{"compound": "amorphous Ga2O3 (a-Ga2O3)", "system": "Ga atom (bonded to 5 O; 3.88 Å from the defect) at an O vacancy (charge +2; the missing O was bonded to 3 Ga; nearest metals Ga at 1.8 Å, Ga at 2.1 Å, Ga at 2.4 Å, Ga at 2.8 Å and Ga at 3.3 Å)", "method": "r2SCAN", "remark": "such values missed their lab check; a learned potential made the glass; the structure isn't a minimum in HSE06; includes a lasting rearrangement of the glass", "⁷¹Ga quadrupolar coupling constant C_Q [MHz]": 13.9, "quadrupolar asymmetry": 0.54}